Computed values

DFT-r2SCAN predicts that a Co substitutional on Ni (Co(Ni)) (site 4 of 4) in Ni4MoTiSi9 (space group Cm, no. 8) (1 in 12) has a unit-cell parameter a of 6.537 Å, a length of lattice vector b of 3.774 Å, a lattice constant c of 17.04 Å, an average of the 8 shortest interatomic distances from the doping site of 2.311 Å and a relative variation of the volume per atom of -0.263 %.
r2SCAN+rVV10 predicts that Sn3AgCu2Sb3 (space group R3, no. 146) has a formation energy from the elements of 0.12 eV per atom.